Simulation summary

Q: What does ωB97M-V/SMD//B3LYP-D4 with no outer waters give for aqueous [BOF2(OH)]²⁻ (tetrahedral, singlet)?
A: The B-F bond order (Wiberg) is 0.58, the B–O(oxo) WBI is 1.19 and the WBI(B–OH) is 0.73.